Simulation summary

Calculations on Sn substituting for Sb in CoNi2Sb (space group P4/mmm) (12.5% Sn) with DFT (PBEsol) yield an electronic DOS in a window of about ±0.4 eV centered on the Fermi energy of 0.953 states/eV per atom.
Calculations on NiY₃Zn₂ (space group P2/m) with vdW-DF-cx yield an electronic DOS in a window of about ±0.4 eV centered on the Fermi energy of 0.705 states/eV per atom.
With DFT-LDA, we obtain for a neutral Y-on-In antisite in In₃NiSi₂Y₃ (space group P31m) (27 atoms per supercell) an electronic DOS in a window of about ±0.4 eV centered on the Fermi energy of 0.513 states/eV per atom.
Calculations on Al₃CoNi₂Ru₂ (space group R3m) with HSE06 hybrid DFT yield an electronic DOS in a window of about ±0.4 eV centered on the Fermi energy of 0.327 states/eV per atom, a spin polarisation in the vicinity of the Fermi level of -21.89 % and a highest spin moment of any atom of 2.304 μB.